Calculated properties

Compound & Symmetry & Method & Remark & Formation energy per atom [eV/atom] \\
\hline
Ba1 La1 Te2 & #166 & r2SCAN+SOC & doubtful: it includes the strain energy of another functional's geometry & -1.94 \\
Ca1 Pb2 Sn1 Te4 & #10 & PBEsol & - & -0.66 \\
Ca1 Ga1 Ge1 Rh2 & #129 & HSE06 & doubtful: it includes the strain energy of another functional's geometry & -0.91 \\
Hf2S3Te & C2/m & r2SCAN+D3(BJ) & - & -1.66 \\